Calculated properties

| formula | symmetry | theory | result |
|---|---|---|---|
| ordered Sr0.5Ca0.5S | P4/mmm, #123 | r²SCAN | crystallographic density Dx 3.13 g cm⁻³; energy above the lowest-energy combination of other phases 32 meV/atom; energy of cohesion 4.88 eV atom⁻¹ |
| calcium nickel arsenide CaNi4As3 | Pnma, #62 | r²SCAN | bulk modulus K 97 GPa |
| D03 Fe3Ga(110) | - | PBEsol | surface energy 2.27 J/m2 |
| Cd2Pb2Sb3P | C2 | r2SCAN+rVV10 | shear modulus G 18 GPa; Young's modulus of elasticity 47 GPa |